crystal	space group	system	method	result	experimental value
cristobalite-type BPO4	-	gap: HSE06, wavelength: 589, thickness: 500	an independent-particle absorption spectrum (r2SCAN, shifted to HSE06's gap)	calculated absorption onset relative to the band gap 0.97 eV; refractive index n (λ = 589 nm) 1.58; birefringence Δn at 589 nm 0.013	refractive index = 1.597 (high-cristobalite type, at 589 nm, mean index), size of the birefringence = 0.0052 (at 1014 nm)
LuAs2P3	P21/m, no. 11	gap: G0W0, wavelength: 1064, thickness: 500	an independent-particle absorption spectrum (r2SCAN, shifted to G0W0's gap)	calculated absorption onset relative to the band gap 0.44 eV; absorption coefficient at 1064 nm 1.21 per μm; refractive index n (λ = 1064 nm) 3.74; birefringence Δn at 1064 nm 0.332	-
CrCl2	P42/mnm	gap: HSE06, wavelength: 589, thickness: 500	an independent-particle absorption spectrum (r2SCAN+rVV10, shifted to HSE06's gap)	calculated absorption onset relative to the band gap 0.04 eV; variation of the optical absorption onset with polarisation 0.00 eV; absorption coefficient at 589 nm 0.00 per μm; photovoltaic efficiency limit for an absorber thickness of 500 nm 1.2 %; refractive index n (λ = 589 nm) 1.97; birefringence Δn at 589 nm 0.014	-
ZrIn2Cl6	Fm-3m, no. 225	gap: HSE06, wavelength: 589, thickness: 500	an independent-particle absorption spectrum (r2SCAN+rVV10, shifted to HSE06's gap)	calculated absorption onset relative to the band gap 0.50 eV; variation of the optical absorption onset with polarisation 0.00 eV; absorption coefficient at 589 nm 0.00 per μm; photovoltaic efficiency limit for an absorber thickness of 500 nm 0.0 %; Abbe number 18.0	-
shannonite Pb2O4C	-	gap: HSE06, wavelength: 589, thickness: 500	an independent-particle absorption spectrum (r2SCAN+rVV10, shifted to HSE06's gap)	calculated absorption onset relative to the band gap 0.13 eV; refractive index n (λ = 589 nm) 2.16; birefringence Δn at 589 nm 0.153	-
WOsCs2O8	I-42m, no. 121	gap: own, wavelength: 589, thickness: 500	r2SCAN	calculated absorption onset relative to the band gap 0.03 eV; calculated Kane parameter E_p for the transition across the lowest direct bandgap 0.02 eV; variation of the optical absorption onset with polarisation 0.01 eV; absorption coefficient at 589 nm 11.01 per μm; photovoltaic efficiency limit for an absorber thickness of 500 nm 19.0 %; refractive index n (λ = 589 nm) 1.67	-
Sr6Si2NH	I4/m, no. 87	gap: HSE06, wavelength: 589, thickness: 500	an independent-particle absorption spectrum (r2SCAN, shifted to HSE06's gap)	calculated absorption onset relative to the band gap 0.01 eV; variation of the optical absorption onset with polarisation 0.01 eV; absorption coefficient at 589 nm 25.98 per μm; photovoltaic efficiency limit for an absorber thickness of 500 nm 30.8 %; refractive index n (λ = 589 nm) 3.92; birefringence Δn at 589 nm 0.050	-
Na2Ni3S4	Fmmm	gap: HSE06, wavelength: 589, thickness: 500	an independent-particle absorption spectrum (r2SCAN, shifted to HSE06's gap)	calculated absorption onset relative to the band gap 0.50 eV; refractive index n (λ = 589 nm) 3.14; birefringence Δn at 589 nm 0.261	-
TaKRb2OS3	Cm, no. 8	gap: HSE06, wavelength: 1064, thickness: 500	an independent-particle absorption spectrum (r2SCAN, shifted to HSE06's gap)	calculated absorption onset relative to the band gap 0.01 eV; variation of the optical absorption onset with polarisation 0.46 eV; absorption coefficient at 1064 nm 0.00 per μm; photovoltaic efficiency limit for an absorber thickness of 500 nm 0.0 %; Abbe number 18.1	-
Cs2SbF7	Fm-3m, no. 225	gap: own, wavelength: 589, thickness: 500	r2SCAN	calculated absorption onset relative to the band gap 0.06 eV; calculated Kane parameter E_p for the transition across the lowest direct bandgap 0.66 eV; variation of the optical absorption onset with polarisation 0.00 eV; absorption coefficient at 589 nm 13.64 per μm; photovoltaic efficiency limit for an absorber thickness of 500 nm 18.3 %; refractive index n (λ = 589 nm) 0.10	-
AuNa2As	Cmcm, no. 63	gap: G0W0, wavelength: 589, thickness: 100	an independent-particle absorption spectrum (r2SCAN, shifted to G0W0's gap)	calculated absorption onset relative to the band gap 0.21 eV; refractive index n (λ = 589 nm) 2.62; birefringence Δn at 589 nm 2.267	-
Ti2K12SiS12	P-421c, no. 114	gap: HSE06, wavelength: 589, thickness: 500	an independent-particle absorption spectrum (r2SCAN, shifted to HSE06's gap)	calculated absorption onset relative to the band gap 0.03 eV; refractive index n (λ = 589 nm) 2.00; birefringence Δn at 589 nm 0.035	-
Ti2BiAgO6	Cm, no. 8	gap: HSE06, wavelength: 1550, thickness: 500	an independent-particle absorption spectrum (r2SCAN, shifted to HSE06's gap)	calculated absorption onset relative to the band gap 0.19 eV; refractive index n (λ = 1550 nm) 2.39; birefringence Δn at 1550 nm 0.086	-
GeS2	Cmc21	gap: HSE06, wavelength: 589, thickness: 500	an independent-particle absorption spectrum (r2SCAN, shifted to HSE06's gap)	calculated absorption onset relative to the band gap 0.41 eV; refractive index n (λ = 589 nm) 2.42; birefringence Δn at 589 nm 0.046	GeS2 (amorphous): refractive index = 2.2 (at 589 nm)
Na2SnI4	Fmmm	gap: HSE06, wavelength: 589, thickness: 500	an independent-particle absorption spectrum (r2SCAN, shifted to HSE06's gap)	calculated absorption onset relative to the band gap 0.17 eV; refractive index n (λ = 589 nm) 2.49; birefringence Δn at 589 nm 0.294	-
La2CaGeBr4	P-3m1, no. 164	gap: G0W0, wavelength: 1064, thickness: 500	an independent-particle absorption spectrum (r2SCAN+rVV10, shifted to G0W0's gap)	calculated absorption onset relative to the band gap 0.11 eV; variation of the optical absorption onset with polarisation 0.42 eV; absorption coefficient at 1064 nm 13.98 per μm; photovoltaic efficiency limit for an absorber thickness of 500 nm 24.0 %; refractive index n (λ = 1064 nm) 2.53; birefringence Δn at 1064 nm 0.090	-
CsAsF6	R-3, no. 148	gap: HSE06, wavelength: 150, thickness: 500	an independent-particle absorption spectrum (r2SCAN, shifted to HSE06's gap)	calculated absorption onset relative to the band gap 0.51 eV; variation of the optical absorption onset with polarisation 0.28 eV; absorption coefficient at 150 nm 0.00 per μm; photovoltaic efficiency limit for an absorber thickness of 500 nm 0.0 %; refractive index n (λ = 150 nm) 1.60; birefringence Δn at 150 nm 0.002	-
Nb3TeBr7	P3m1, no. 156	-	an independent-particle absorption spectrum (r2SCAN+rVV10, shifted to G0W0's gap)	calculated absorption onset relative to the band gap 0.00 eV	-
LiIn2SbS2	I-4m2	gap: HSE06, wavelength: 589, thickness: 500	an independent-particle absorption spectrum (r2SCAN, shifted to HSE06's gap)	calculated absorption onset relative to the band gap 0.04 eV; refractive index n (λ = 589 nm) 2.80; birefringence Δn at 589 nm 0.286	-
WSb2O6	Pc, no. 7	gap: HSE06, wavelength: 1310, thickness: 500	an independent-particle absorption spectrum (r2SCAN, shifted to HSE06's gap)	calculated absorption onset relative to the band gap 0.45 eV; variation of the optical absorption onset with polarisation 0.08 eV; absorption coefficient at 1310 nm 0.00 per μm; photovoltaic efficiency limit for an absorber thickness of 500 nm 2.7 %; refractive index n (λ = 1310 nm) 2.32; birefringence Δn at 1310 nm 0.154	WSb2O6 (tungstibite, P21212): refractive index = 2.58 (single crystal, at 589 nm, greatest principal value)
MoMgK4N4	I222, no. 23	gap: HSE06, wavelength: 589, thickness: 500	an independent-particle absorption spectrum (PBEsol, shifted to HSE06's gap)	calculated absorption onset relative to the band gap 0.11 eV; refractive index n (λ = 589 nm) 2.22; birefringence Δn at 589 nm 0.263	-
NiMgO3	R-3, no. 148	gap: HSE06, wavelength: 589, thickness: 500	an independent-particle absorption spectrum (r2SCAN, shifted to HSE06's gap)	calculated absorption onset relative to the band gap 0.07 eV; variation of the optical absorption onset with polarisation 0.00 eV	-
rock-salt BaO	-	gap: HSE06, wavelength: 589, thickness: 500	an independent-particle absorption spectrum (r2SCAN+rVV10, shifted to HSE06's gap)	calculated absorption onset relative to the band gap 0.26 eV; refractive index n (λ = 589 nm) 1.97; birefringence Δn at 589 nm 0.000	refractive index = 1.98 (rock-salt, at 589 nm)
rhombohedral NaAsF6	R-3, no. 148	gap: own, wavelength: 589, thickness: 500	r2SCAN	calculated absorption onset relative to the band gap 0.49 eV; calculated Kane parameter E_p for the transition across the lowest direct bandgap 0.00 eV; variation of the optical absorption onset with polarisation 0.06 eV; absorption coefficient at 589 nm 0.00 per μm; photovoltaic efficiency limit for an absorber thickness of 500 nm 0.0 %; refractive index n (λ = 589 nm) 1.41	-
NaNbBr2Cl6	P-1	gap: HSE06, wavelength: 633, thickness: 500	an independent-particle absorption spectrum (r2SCAN, shifted to HSE06's gap)	calculated absorption onset relative to the band gap 0.13 eV; variation of the optical absorption onset with polarisation 0.21 eV; absorption coefficient at 633 nm 0.00 per μm; photovoltaic efficiency limit for an absorber thickness of 500 nm 10.7 %; refractive index n (λ = 633 nm) 2.20; birefringence Δn at 633 nm 0.534	-
chalcopyrite SnCdP2	-	gap: HSE06, wavelength: 589, thickness: 500	an independent-particle absorption spectrum (r2SCAN, shifted to HSE06's gap)	calculated absorption onset relative to the band gap 0.12 eV; variation of the optical absorption onset with polarisation 0.10 eV; absorption coefficient at 589 nm 7.16 per μm; photovoltaic efficiency limit for an absorber thickness of 500 nm 29.3 %; refractive index n (λ = 589 nm) 3.72; birefringence Δn at 589 nm 0.036	refractive index = 3.1 (chalcopyrite, at 1600 nm)
CsLuF4	P21/c	gap: own, wavelength: 589, thickness: 500	r2SCAN	calculated absorption onset relative to the band gap 0.42 eV; calculated Kane parameter E_p for the transition across the lowest direct bandgap 0.29 eV; variation of the optical absorption onset with polarisation 0.06 eV; absorption coefficient at 589 nm 0.00 per μm; photovoltaic efficiency limit for an absorber thickness of 500 nm 0.0 %; refractive index n (λ = 589 nm) 1.53	-
defect chalcopyrite Ga2ZnSe4	-	gap: HSE06, wavelength: 2000, thickness: 500	an independent-particle absorption spectrum (r2SCAN+rVV10, shifted to HSE06's gap)	calculated absorption onset relative to the band gap 0.04 eV; variation of the optical absorption onset with polarisation 0.06 eV; absorption coefficient at 2000 nm 0.00 per μm; photovoltaic efficiency limit for an absorber thickness of 500 nm 10.2 %	-
MoGa4Ca3O12	Ia-3, no. 206	gap: HSE06, wavelength: 589, thickness: 500	an independent-particle absorption spectrum (r2SCAN, shifted to HSE06's gap)	calculated absorption onset relative to the band gap 0.07 eV; refractive index n (λ = 589 nm) 2.15; birefringence Δn at 589 nm 0.000	-
Ge7SiAs8Se8	Fdd2, no. 43	gap: HSE06, wavelength: 589, thickness: 500	an independent-particle absorption spectrum (r2SCAN+rVV10, shifted to HSE06's gap)	calculated absorption onset relative to the band gap 0.15 eV; refractive index n (λ = 589 nm) 3.36; birefringence Δn at 589 nm 0.135	-
NbOCl2	C2, no. 5	gap: HSE06, wavelength: 468, thickness: 500	an independent-particle absorption spectrum (r2SCAN+rVV10, shifted to HSE06's gap)	calculated absorption onset relative to the band gap 0.20 eV; refractive index n (λ = 468 nm) 2.56; birefringence Δn at 468 nm 0.928	-
GaSbO4	Cmmm, no. 65	gap: HSE06, wavelength: 589, thickness: 500	an independent-particle absorption spectrum (r2SCAN, shifted to HSE06's gap)	calculated absorption onset relative to the band gap 0.75 eV; variation of the optical absorption onset with polarisation 0.77 eV; absorption coefficient at 589 nm 0.00 per μm; photovoltaic efficiency limit for an absorber thickness of 500 nm 0.3 %; refractive index n (λ = 589 nm) 1.97; birefringence Δn at 589 nm 0.087	-